At the r²SCAN level, a neutral Mg vacancy in MgRh4Al3 (P4/mmm) (32-atom cell, from the pure elements) shows a formation energy of 2.70 eV.
At the r²SCAN level, the CrV (110) surface (Imma, #74) (5.8 Å slab) shows a work function of 3.94 eV.
At the r²SCAN level, CuGa$_{2}$AsTe$_{2}$(100) (I$\bar{4}$m2, no. 119) (4.2 Å thick film) shows a mean distance to the nearest neighbour of 2.453 Å, a distance between the film's outermost nuclei of 3.957 Å and a shortest distance between two atoms of 2.353 Å.
According to r2SCAN+SOC, a neutral Ge-site vacancy (9-fold site) in Ca$_3$Ge$_3$Pt$_2$ (P2$_1$/m, #11) (simulation box of 32 atoms) has a density of states within about 0.4 eV of the Fermi level of 0.467 states/eV per atom.
According to HSE06, the neutral Se self-interstitial in Mo$_3$Se$_5$Te$_3$Ti (P1, #1) (vs. pure elements, 24 atoms/cell) (remark: doubtful: it includes the strain energy of another functional's geometry) has a formation energy of 1.87 eV.
At the PBEsol level, Ru substituting for Ir (site 1 of 2) in Ir2Si (Pnma) (1 in 16) shows a density of states within about 0.4 eV of the Fermi level of 0.464 states/eV per atom.
According to PBEsol, Ga$_2$PdSc$_3$ (P4/mmm, #123) has a bulk modulus of 97 GPa.
According to PET-OMAD-S (machine-learned potential), BaBiSbZn (I4/mmm, #139) (remark: without LO-TO splitting) has a highest zone-center phonon frequency of 165 cm-1.
At the r²SCAN level, Sr substituting for La (6-fold site) in La3Pt9AlB2 (P-3m1) (1 in 6) shows a lattice constant a of 5.837 Å, a lattice constant c of 9.197 Å and a change in volume per atom of -0.083 %.
According to r2SCAN+D3(BJ), Sn substituting for Si in SiSSe (Cmmm) (1 in 8) has a lattice constant a of 8.504 Å, a lattice constant b of 10.11 Å, a lattice constant c of 3.552 Å, a mean distance from the doped site to its 4 nearest neighbours of 2.464 Å and a change in volume per atom of 2.812 %.
According to r²SCAN, Cu substituting for Zn in V2Ir3Zn (P4/mmm) (1 in 4) has a substitution energy of 0.75 eV.
According to MACE-MPA-0 (machine-learned potential), Au$_2$BaCa (P4/mmm, #123) has a lowest optical phonon at the zone centre (negative if imaginary) of 47.46 cm⁻¹.